Calculated properties

crystal	symmetry	case	theory	remark	result	observed
ZrTa5Pd2Zn4	I4/mmm	-	PET-MAD-S 1.6 (machine-learned potential)	-	formation energy per atom -0.01 eV atom⁻¹	-
Ta2Ru3C2N3	#156	-	r2SCAN	-	cell volume per atom 10.8 Å3/atom	-
TiMoN	P4/nmm	-	MS-B86bl	-	theoretical energy gap 0.00 eV	-
Ga6N3PAs2	P31m	-	vdW-DF-C09	doubtful: it includes the strain energy of another functional's geometry	formation energy per atom -0.25 eV atom⁻¹	-
rock-salt TaC	Fm-3m	-	MACE-MPA-0 (machine-learned potential)	-	formation energy per atom -0.64 eV atom⁻¹	formation enthalpy = -146.5 kJ/mol (298 K)
Hf2ZrTaSi2	#42	-	PBEsol	-	cell volume per atom 17.6 Å3/atom	-
Ca4Zn2Ni3Ru	#8	-	PBEsol	-	bulk elastic modulus 71 GPa	-
Ni2CuAl	P4/mmm	-	SOGGA11	-	theoretical energy gap 0.00 eV	-
Pt2PdSi	#69	-	LAK	-	DOS near E_F (about ±0.2 eV) 0.229 states/eV per atom	-
In3GaAl3As7	#160	-	PET-MAD-S 1.6 (machine-learned potential)	-	bulk elastic modulus 62 GPa	-
NbZn2Si	P4/mmm	-	r2SCAN	-	cell volume per atom 14.5 Å3/atom	-
La3Cu	#123	-	rMS-RPBEl	-	DOS near E_F (about ±0.2 eV) 1.387 states/eV per atom; Fermi velocity averaged over the Fermi surface 3.265 10⁵ m/s	-
InMnGaF6	#149	biaxial ε_∥ = -1.5%, (0001) plane	evGW0@r2SCAN	-	theoretical energy gap 6.71 eV	-
BeZn5S4Te2	Cm	-	PET-MAD-S 1.6 (machine-learned potential)	-	min. optical phonon freq. at Γ (imag. as negative) 49.40 1/cm	-
Zr3Pb	P63/mmc	-	PBEsol+SOC	-	DOS near E_F (about ±0.2 eV) 0.868 states/eV per atom	-
Y3Sc3RhSi2	#189	-	PBEsol	-	min. optical phonon freq. at Γ (imag. as negative) 69.84 1/cm	-
In3Al3NP5	#156	external pressure of 4.5 GPa	GFN1-xTB (tight binding)	without LO-TO splitting	maximum zone-center phonon frequency (no LO-TO splitting) 461 1/cm	-
Zn4SeTe3	Amm2	-	PBEsol	-	cell volume per atom 26.5 Å3/atom	-
WMoSi4	#129	-	HSE06	-	cell volume per atom 13.3 Å3/atom	-
InAl3SbAs3	#156	biaxial ε_∥ = +3%, (10-10) plane	r2SCAN	-	min. optical phonon freq. at Γ (imag. as negative) 42.81 1/cm	-
LaYMo2N6	#6	-1.2% uniaxial strain parallel to [001]	PBEsol	doubtful	static k value 26.0	-
Ga2AlBP4	#156	biaxial ε_∥ = -1.5%, (10-10) plane	HSE06	-	theoretical E_g (direct) 1.262 eV; strain-induced change in total energy 5.935 meV per atom; average in-plane stress (σ_xx + σ_yy)/2 (tensile > 0) -3.545 GPa	-
ZrTaNb2	#225	-	r2SCAN	-	DOS near E_F (about ±0.2 eV) 1.602 states/eV per atom; Fermi velocity averaged over the Fermi surface 4.581 10⁵ m/s; polycrystalline shear modulus in the Voigt-Reuss-Hill approximation 29.79 GPa; Young's modulus (Voigt–Reuss–Hill average) 84.01 GPa; stiffness matrix element C11 201.7 GPa; stiffness matrix element C12 132.4 GPa	-
CsKCd2P2	#164	-	r2SCAN0	-	theoretical energy gap 1.93 eV	-